Simulation summary

[r²SCAN molecular dynamics] Mo(110) with 0.5 ML O in threefold hollows, (2×1), one impact of a neutral 15 eV Ar atom, incidence 0° from the normal, target 0.1 Å from the centre of the widest open gap between the top atoms, straight path 1.57 Å from Mo located 0.1 Å below the top and 1.60 Å from Mo located 0.1 Å below the top, T_slab = 0 K (remark: one trajectory, not a mean): kinetic energy of the atoms that stay (at the run's end, after 201 fs) = 6.89 eV, gain in potential energy (at the run's end, after 201 fs) = 3.86 eV, energy carried off by the damping that stands for the surrounding solid (at the run's end, after 201 fs) = 0.77 eV
[r²SCAN molecular dynamics] rearranged amorphous Si3N4 with F and NH, one impact of a neutral 25 eV Ne atom, θ = 0°, impact point 0.1 Å from the uppermost Si atom, impact parameter 0.69 Å to an F at +0.6 Å and 0.10 Å to an Si at −0.8 Å relative to the top, T_s = 0 K (remark: one trajectory, not a mean; a learned potential made the glass): kinetic energy of the atoms that stay (at the run's end, after 251 fs) = 7.03 eV, gain in potential energy (at the run's end, after 251 fs) = 11.47 eV, energy carried off by the damping that stands for the surrounding solid (at the run's end, after 251 fs) = 5.92 eV
[r²SCAN molecular dynamics] GaN (0001) bearing three Cl atoms for each four Ga atoms of the top layer, one impact of a neutral 35 eV Ar atom, normal incidence, aimed 0.1 Å from the highest atom (Cl), path passing 0.13 Å from Cl 2.1 Å above the top and 0.40 Å from Ga at the top, slab at 0 K (remark: one trajectory, not a mean): kinetic energy of the atoms that stay (at the run's end, after 540 fs) = 10.84 eV, gain in potential energy (at the run's end, after 540 fs) = 11.09 eV, energy carried off by the damping that stands for the surrounding solid (at the run's end, after 540 fs) = 11.31 eV
[r²SCAN molecular dynamics] bare α-quartz SiO2(0001), closed by siloxane bridges, one impact of a neutral 25 eV H atom, incident along the normal, aimed at a point 0.1 Å from the highest Si atom, on a line that passes 1.57 Å from O at the top and 1.51 Å from O 0.1 Å below the top, slab at 0 K (remark: the pseudopotentials make the closest collision's repulsion too low; one trajectory, not a mean): kinetic energy of the atoms that stay (at the run's end, after 80 fs) = 1.22 eV, gain in potential energy (at the run's end, after 80 fs) = 1.23 eV, energy carried off by the damping that stands for the surrounding solid (at the run's end, after 80 fs) = 0.17 eV
[r²SCAN molecular dynamics] clean Si(100)-p(2×2) (buckled dimers) + 13.5 F/nm², one impact of a neutral 25 eV Ne atom, 0° incidence, line of flight 0.72 Å from F located 1.0 Å above the top and 1.81 Å from Si located 0.2 Å under the top, surface temperature 0 K (remark: one trajectory, not a mean): kinetic energy of the atoms that stay (at the run's end, after 491 fs) = 7.99 eV, gain in potential energy (at the run's end, after 491 fs) = 5.93 eV, energy carried off by the damping that stands for the surrounding solid (at the run's end, after 491 fs) = 8.85 eV
[r²SCAN molecular dynamics] bare MgO(100), one impact of a neutral 25 eV Ar atom, incident along the normal, on a line that passes 0.62 Å from O at the top and 1.48 Å from Mg at the top, slab at 0 K (remark: the total energy wasn't well conserved; one trajectory, not a mean): kinetic energy of the atoms that stay (at the run's end, after 233 fs) = 6.41 eV, gain in potential energy (at the run's end, after 233 fs) = 7.90 eV, energy carried off by the damping that stands for the surrounding solid (at the run's end, after 233 fs) = 5.11 eV
[r²SCAN molecular dynamics] free-standing SLG, one impact of a neutral 50 eV Ar atom, target at 0 K, bombarded at 55° to the normal, line of incidence 1.92 and 1.27 Å from two C atoms in the top surface plane (remark: one trajectory, not a mean): kinetic energy of the atoms that stay (at the run's end, after 155 fs) = 13.48 eV, gain in potential energy (at the run's end, after 155 fs) = 9.47 eV, energy carried off by the damping that stands for the surrounding solid (at the run's end, after 155 fs) = 2.66 eV